First-principles data

At the r²SCAN level, an O atom (bonded to 1 In, 1 Ga and 2 Zn; 3.51 Å from the defect) at an O vacancy (charge 0; the missing O was bonded to 2 In and 2 Zn; nearest metals Zn at 1.7 Å, In at 1.9 Å, In at 2.1 Å, Zn at 2.6 Å and Zn at 3.2 Å) in amorphous InGaZnO4 generated with a cooling rate of 270 K/ps (remark: not checked against measurements; a learned potential made the glass; with the core hole its sign may differ) shows an initial-state contribution to the O 1s binding energy shift from the average over O atoms in the defect-free film of 0.04 eV and an initial-state oxygen 1s core-electron binding energy minus that of the same atom without the defect of 0.01 eV.

At the transition-state theory on r2SCAN+rVV10 level, the reaction In (adatom) + Ga (top layer) → In (top layer) + Ga (adatom) (an adatom's exchange into the top layer) on clean GaN(10-10) surface (slab model with a 1.32 nm² lateral cell) (remark: not checked against measurements) shows a log10 of k in 1/s for the activated step at a temperature of 700 °C of 2.5, a log10 of k in 1/s for the activated step at a temperature of 900 °C of 4.3 and a log10 of k in 1/s for the activated step at a temperature of 1100 °C of 5.5.

At the harmonic transition-state theory on optB88-vdW//rev-vdW-DF2 level, Nb(CH3)2Cl2* → Nb(CH3)2Cl* + Cl* on the Si-terminated NbSi2(10-12) surface (remark: the same calculation in rev-vdW-DF2 missed its lab check on barriers; the surface itself rearranges; the barrier may be far too high, as the path may not begin at the reactant's lowest pose) shows a log10 of the forward rate coefficient in s⁻¹ at 200 °C of 4.9, a log10 of the forward rate coefficient in s⁻¹ at 300 °C of 6.3, a log10 of the forward rate coefficient in s⁻¹ at 400 °C of 7.3 and a log10 of the reverse rate coefficient in s⁻¹ per surface site at 300 °C, for unit coverages of the reacting species of 2.5.

At the one-shot HSE06 on r2SCAN+rVV10 orbitals and geometries level, a free-standing (100) film of 6 cation layers cut from rutile (P42/mnm) SnO2 (at -2% biaxial strain, bare) (remark: not checked against measurements; a one-shot gap may be too wide; the k-mesh can miss a band edge) shows an electron affinity (EA) based on the bulk conduction band edge, averaged over the top and bottom surfaces of 6.24 eV.

At the HSE06//r2SCAN+rVV10 level, the reaction OH(surface) + 1/2 Br2(g) → Br(surface) + 1/2 O2(g) + 1/2 H2(g) on (010)-oriented β-Ga2O3 with a hydroxylated surface (5.8 terminal and 5.8 bridging OH/nm² before exchange) on which bromine has displaced 0.7 OH/nm² (periodic surface cell, 1.37 nm² in area) (remark: not checked against measurements) shows a mean differential reaction energy over the range from zero to this coverage of 1.39 eV.

At the optB88-vdW//r2SCAN+rVV10 level, the reaction Hf(NMe2)4 → C8H23HfN4* + H* (by C-H scission; Hf(NMe2)4 = tetrakis(dimethylamido)hafnium) at a full inhibitor layer of butylphosphonic acid (bound by BuPO3H2 → PC4H10O3* + ½ H2; 5.7 per nm²), less one molecule per cell, on bare Ru(0001) surface (1.57 nm² of surface per supercell) (remark: not checked against measurements; from a constrained structure, not a true saddle; the reference layer relaxed to a lower form) shows a transition-state energy relative to the separated reactants of 3.73 eV, an activation energy Ea referenced to the adsorbed state of 4.59 eV and a change in transition-state energy on inhibition, inhibited minus uninhibited, most favourable site on each surface of 6.46 eV.

At the RPBE level, Be2 Nb3 [P4/mbm] (remark: not checked against measurements) shows a combined area of the spin-up and spin-down Fermi surfaces of 32.0 Å⁻², a ⟨vF⟩ of 3.57 ×10⁵ m/s and a density of states at the Fermi level of 0.907 states/(eV atom).

According to HSE06-D3(BJ)//r2SCAN+rVV10, the reaction HexSH → C6H13S* + H* (by S-H scission; HexSH = hexanethiol) on amorphous Al2O3 with 7.2 OH per nm² (1.11 nm² cell) (remark: r2SCAN+rVV10 missed its lab check on barriers; crowded by its periodic images; one patch of a glass that a learned potential made; the slab has a lower form) has an activation energy Ea referenced to the adsorbed state of 0.82 eV.

According to r²SCAN, an isolated 0.59 nm thick (101) slab of Si2 W1 [I4/mmm] (slab of 6 atomic layers cleaved to leave Si 0.99 Å above the underlying W plane on each face) (remark: not checked against measurements) has an energy per atom relative to the bulk crystal at 0 K of 0.662 eV/atom and an effective surface energy γ_eff at 0 K (excess energy per nominal area) of 2.35 J/m².

At the PBEsol on r2SCAN+rVV10 geometries level, wz-GaN with V_N at the 180° DW on (21-30) (IDB* wall with one kink per 2.5 unit cells, moving by kink propagation, q = +1, wall area per defect 87 Å²) (remark: not checked against measurements) shows an activation energy for motion of an equal area of pristine domain wall of 1.095 eV.

According to r2SCAN + transition-state theory, an O vacancy in amorphous In-Ga-Zn oxide (In:Ga:Zn = 4:1:1) (remark: a learned potential made the glass; not checked against measurements) has a SD over samples of the activation energy for defect diffusion (charge +2, 100–400 °C) of 0.28 eV.

At the DFT-LDA level, cerium-doped HfO2 in the polar Pca2_1 phase, Ce on 6.25% of cation sites (film constrained in plane to the (111) net of the polar phase, biaxially strained by -2%, own lowest-energy orientation, alloy modeled by one Hf30Ce2O64 SQS) (remark: not checked against measurements) shows an energy relative to the polar orthorhombic Pca2_1 film of -0.3 meV per formula unit.

At the DFT-LDA level, rocksalt MgO with 4 Mg replaced by Be in a supercell of 16 formula units (epitaxial (111) film, in-plane biaxial strain of -1%, single quasirandom supercell with P1 symmetry, a ≤ b ≤ c in pseudocubic notation) (remark: the same calculation in PBEsol on the r2SCAN+rVV10 structure missed its lab check; for one orientation of the dopants) shows a high-frequency dielectric constant along a of 3.15, a bb component of the electronic dielectric tensor of 3.14 and a high-frequency dielectric constant along c of 3.14.

According to rev-vdW-DF2//r2SCAN+rVV10, the reaction O-H* + SiH3(NiPr2) → O-SiH3* + HNiPr2 (first ligand exchange) on SiO2(101) surface (α-cristobalite) bearing 4.9 OH/nm² as single silanols (slab model with a 1.63 nm² lateral cell) (remark: r2SCAN+rVV10 missed its lab check on barriers) has an Ea (relative to the adsorbed state) of 0.32 eV, a transition-state energy relative to the separated reactants of -0.43 eV, an Eb,rev referenced to the adsorbed products of 0.60 eV and an overall energy barrier including desorption (largest rise from any state to a later one) of 0.34 eV.

At the ωB97M-V//ωB97X-D3(BJ) level, gaseous RuFCl (name: chlorofluororuthenium) shows a Ru 4d contribution to the hole orbital after ionisation without geometry relaxation of 100 % and a √⟨r²⟩ of the orbital emptied upon vertical ionization of 1.0 angstrom.

According to r2SCAN+rVV10, HCl-adsorbed AlN(10-10) (surface density 1.1 HCl nm⁻², no preadsorbed species) (periodic surface cell, 0.93 nm² in area) has a Q_Bader (mean) of added Cl bound to 1 Al of -0.85 e and a mean Cl-Al bond distance for added Cl coordinated to 1 Al of 2.142 angstrom.

At the RPBE level, C substituting for Si at the (101) twin boundary in C54 TiSi2 (1.24 solute atoms per nm², with a the shortest axis and c the longest) (remark: not checked against measurements) shows a lowest segregation energy relative to the same kind of site in bulk TiSi2 (negative if bound) of -1.51 eV.

At the rev-vdW-DF2 level, CH3C(C)OH adsorbed on Cu(111) shows a Bader charge on the adsorbate (net) of -0.38 e, an adsorption-induced work function shift Δφ for a surface area of 0.9 nm² per adsorbate of -0.41 eV and a maximum harmonic vibrational wavenumber of the adsorbate of 3448 cm-1.

According to transition-state theory on r2SCAN+rVV10, the reaction aniline → NHPh* + H* (by N-H scission, with the H going to the surface's N) on pristine TiN(100) (surface cell area 1.16 nm², p = 10 Pa) (remark: this method missed its lab check on sticking probabilities; with estimated vibrations) has a base-10 logarithm of the Arrhenius A factor for reaction from the adsorbed precursor state in s⁻¹ at 250 °C of 12.7 and a common logarithm of the forward reaction rate coefficient (per second, from the adsorbed state) at 250 °C of 6.0.

According to r2SCAN with semicore states, an O atom (bonded to 3 Ga at 1.85 to 1.96 Å) in amorphous Ga-Zn-O with Ga:Zn = 2:1 (defect-free, melt-quenched sample 2) (remark: such values missed their lab check; a learned potential made the glass) has a ¹⁷O NMR quadrupolar coupling parameter C_Q of 4.85 MHz.

According to scalar-relativistic r2SCAN, an isolated pair of neutral Lu and W atoms (lowest electronic state found, the interaction energy over the bare nuclei's repulsion) (remark: not checked against measurements; lacks spin-orbit coupling, which matters here) has a φ(r = 1.8 Å) of 7.16e-05, a φ(r = 2 Å) of -6.95e-06 and a φ(r = 2.2 Å) of -3.84e-05.

According to r2SCAN+rVV10 on r2SCAN geometries, brittle cleavage parallel to the (112) crystallographic plane of Mo1 Si2 [I4/mmm] (C11b-type, Si/Si cleavage, interplanar distance 0.67 Å at the cut) (remark: not checked against measurements) has a relaxed work of separation W_sep in the 1×1 surface cell (both surfaces combined) of 5.66 J/m², an unrelaxed cleavage energy (total for both faces) of 6.22 J/m² and a σ_max of the rigid traction–separation curve (estimated at the r²SCAN peak position) of 43.7 GPa.

At the CCSD(T)//ωB97X-D3(BJ) level, electron-impact production of Cl⁺ from gaseous SnCl with neutral Sn and 2 free electrons in the final state (remark: not checked against measurements; an atom's spin-orbit lowering may be too small) shows a thermodynamic energy threshold E_thr at 0 K of 16.70 eV.

According to HSE06 on r2SCAN geometries, an O atom (neighbours In at 2.11 Å (which has 4 O), In at 2.16 Å (6 O), In at 2.17 Å (5 O), In at 2.33 Å (6 O); 2.71 Å from the defect) at interstitial H (charge -1; as H on metal; nearest metals In at 1.8 Å, In at 2.1 Å, In at 2.7 Å, Zn at 3.1 Å and Zn at 3.4 Å) in amorphous In-Zn-O with In:Zn = 2:1 (remark: such values missed their lab check; a learned potential made the glass; usually not the lowest form at this charge) has a ¹⁷O NMR quadrupolar coupling parameter C_Q of 2.27 MHz and a η (EFG) of 0.47.